Calculated properties

With r²SCAN+D3(BJ)-ATM, we obtain for a tantalum dopant on a zirconium site (Ta_Zr) in ordered Zr0.5Ti0.5Se2 in P2/m (substitution level 1/4) an average DOS within approximately ±0.4 eV of the Fermi level of 0.358 states/eV per atom.
Calculations on a neutral germanium vacancy defect (Vac_Ge) (next to 3 Ni and 6 Ti) in GeNiTi in P31m (27-atom supercell) with HSE06 yield an average DOS within approximately ±0.4 eV of the Fermi level of 0.471 states/eV per atom.
Calculations on Ag2GeTe4Zn in I-42m with PBEsol yield an average DOS within approximately ±0.4 eV of the Fermi level of 0.219 states/eV per atom.
With LDA, we obtain for VSi2 in I4/mmm an average DOS within approximately ±0.4 eV of the Fermi level of 0.436 states/eV per atom.
With r²SCAN+SOC, we obtain for a tin dopant on a magnesium site (Sn_Mg) in Au2Ga2MgSr in P-3m1 (substitution level 1/9) an average DOS within approximately ±0.4 eV of the Fermi level of 0.356 states/eV per atom.
Calculations on a sulfur dopant on a tellurium site (S_Te) (6-fold site) in Sb8Te3 in C2/m (substitution level 1/9) with HSE06+D3(BJ) (remark: doubtful) yield an average DOS within approximately ±0.4 eV of the Fermi level of 0.125 states/eV per atom.
With PBEsol, we obtain for Nb2O2S6TiV in C2/m an average DOS within approximately ±0.4 eV of the Fermi level of 0.444 states/eV per atom, a spin polarization P close to the Fermi level of 40.00 %, a Γ-point frequency of the computational cell's topmost phonon branch of 563.2 cm⁻¹ and a maximum atom-resolved spin moment of 1.216 μ_B.
Calculations on an oxygen dopant on a nitrogen site (O_N) in AsNV3 in Cmcm (substitution level 1/6) with mBEEF yield an average DOS within approximately ±0.4 eV of the Fermi level of 0.807 states/eV per atom.
Calculations on Ge substituting for Ni (site 1 of 2) in La4Ni3O8 in I4/mmm (1 in 6) with r²SCAN+rVV10 yield an average DOS within approximately ±0.4 eV of the Fermi level of 0.122 states/eV per atom, a spin polarization P close to the Fermi level of 6.75 %, a M_tot per cell of 3.48 μ_B and a maximum atom-resolved spin moment of 1.024 μ_B.
With TM, we obtain for B4ReU in Cmmm an average DOS within approximately ±0.4 eV of the Fermi level of 0.684 states/eV per atom.
With PBEsol, we obtain for neutral oxygen at an interstitial site (O_i) in L12 Cu3Pt (32-atom supercell) an average DOS within approximately ±0.4 eV of the Fermi level of 0.444 states/eV per atom.
With r2SCAN, we obtain for a neutral aluminum vacancy defect (Vac_Al) in AlCaMg in C2/m (36-atom supercell) an average DOS within approximately ±0.4 eV of the Fermi level of 0.524 states/eV per atom.
With MS1, we obtain for Ge substituting for Ir in fcc Ir in Fm-3m (1 in 27) an average DOS within approximately ±0.4 eV of the Fermi level of 0.890 states/eV per atom.
With PBEsol, we obtain for ordered La2Ni3PtSi0.5Ge3.5 in I-42m an average DOS within approximately ±0.4 eV of the Fermi level of 0.599 states/eV per atom and an excess enthalpy over a mechanical mixture of P-4m2 La2Ni3PtGe4 and P-4m2 La2Ni3PtSi4 of 2.736 meV per atom.
Calculations on a titanium dopant on a nickel site (Ti_Ni) in β-AlNi (substitution level 1/16) with PBEsol+SOC yield an average DOS within approximately ±0.4 eV of the Fermi level of 0.549 states/eV per atom, a M_tot per cell of 1.335 μ_B, a maximum atom-resolved spin moment of 0.618 μ_B and a largest single-atom μ_orb (magnitude) of 0.004 μ_B.
With LDA (VWN), we obtain for a neutral selenium vacancy defect (Vac_Se) in BNbSe in R-3m (24-atom supercell) an average DOS within approximately ±0.4 eV of the Fermi level of 0.266 states/eV per atom.
Calculations on a neutral silicon vacancy defect (Vac_Si) (site 4 of 5) in C3Ge4Si5 in P3m1 (48-atom supercell) with r²SCAN+D3(BJ)+SOC yield an average DOS within approximately ±0.4 eV of the Fermi level of 0.126 states/eV per atom.
With HISS, we obtain for MgPdPtZr in F-43m an average DOS within approximately ±0.4 eV of the Fermi level of 0.465 states/eV per atom.
Calculations on a lead dopant on a tin site (Pb_Sn) in CuRuSn4 in Fmmm (substitution level 1/16) with HSE06 yield an average DOS within approximately ±0.4 eV of the Fermi level of 0.313 states/eV per atom.
With HSE06, we obtain for a zinc dopant on an aluminum site (Zn_Al) (site 2 of 4) in ordered SrGa1.5Al2.5 in C222 (substitution level 1/15) an average DOS within approximately ±0.4 eV of the Fermi level of 0.204 states/eV per atom.
With HSE06, we obtain for Co3SiTi2 in P63/mmc an average DOS within approximately ±0.4 eV of the Fermi level of 0.585 states/eV per atom.
With rev-vdW-DF2, we obtain for Ag3Ba4Pd in Pmm2 an average DOS within approximately ±0.4 eV of the Fermi level of 0.666 states/eV per atom.
Calculations on CrB-type BMn with r²SCAN+rVV10 yield an average DOS within approximately ±0.4 eV of the Fermi level of 0.349 states/eV per atom, a spin polarization P close to the Fermi level of 8.14 % and a maximum atom-resolved spin moment of 2.216 μ_B.
Calculations on the neutral arsenic self-interstitial (As_i) in ordered In0.8Ga0.2As0.2Sb0.8 in R3m (30-atom supercell) with MVS (remark: doubtful: a missing or small moment may come from starting with too little spin, or none) yield an average DOS within approximately ±0.4 eV of the Fermi level of 0.108 states/eV per atom.